Computed values

formula & case & theory & remark & result \\
\hline
β-Ga$_{2}$O$_{3}$ & osmium-for-gallium substitution (OsGa), lowest formation energy configuration for each q & DD-r2SCAN & not checked against measurements & (1+/0) level relative to the valence band maximum 4.09 eV; shift per unit pressure of the (+1/0) defect level measured from the valence band edge, E$_{T}$ − E$_{V}$ 7 meV/GPa; pressure coefficient of the depth of the (+1/0) charge transition level below the conduction band edge 38 meV/GPa \\
the aqueous conversion of [CeF4(OH)(H2O)]²⁻ (octahedral, doublet) to [CeF4(OH)]²⁻ (trigonal bipyramidal, doublet) & balanced by liquid water & LC-ωPBE-D3(BJ)/SMD//B3LYP-D4 with no outer waters & not checked against measurements & standard Gibbs free energy change at 25 °C -9.1 kJ/mol \\
Al$_{2}$O$_{3}$ (amorphous) & reaction Al-O + H2S → Al-SH + H-O of one molecule with one Al-O bond, averaged over 3 representative bonds & r2SCAN+rVV10 & this method missed its lab check on reaction energies; a learned potential made the glass; the search is unsure in glasses with a metal; many such bonds gave no path; at some sites the attacked bond doesn't fully break; at some sites it includes a lasting rearrangement of the glass & E(product) − E(empty glass) − E(free molecule) 3.22 eV \\
free-standing HfO$_{2}$ slab (parent phase: non-polar orthorhombic Pbcn, orientation: (111), cation layers: 5) & indexed in a 4.9 × 5.7 × 5.2 Å basis, double-sided H$_{2}$O adsorption, 2 per side per 48 Å² cell & LDA on r2SCAN+rVV10 geometries & not checked against measurements & energy with respect to the bulk monoclinic (P21/c) phase and isolated H$_{2}$O at 0 K 208.5 meV per cation; energy of the parent bulk crystal relative to the bulk monoclinic (P21/c) phase 184.9 meV per cation \\